First-principles data

H₂S on clean Cu(111), undissociated, 1.14 molecules/nm²
functional: RPBE
closest bonding distance of adsorbate S to surface Cu: 2.57 angstrom

otherwise bare Cu₂O(111) slab with adsorbed ethanethiol, undissociated, 0.81 molecules/nm²
functional: r²SCAN+rVV10
remark: distant slab atoms move, so it may depend on the cell's size; the surface is metastable, as it has a lower form
closest bonding distance of adsorbate S to surface Cu: 2.15 angstrom
largest-magnitude change in S-C bond length on adsorption (signed): 0.020 angstrom